Computed values

* ZrS3 (space group P2_1/m), uniaxial strain ∥ [001]: -2.25%: GFN1-xTB (tight binding) (remark: doubtful: it relaxed to a cell whose proportions differ from the given one's by over 8%) electron effective mass m* 0.98 m0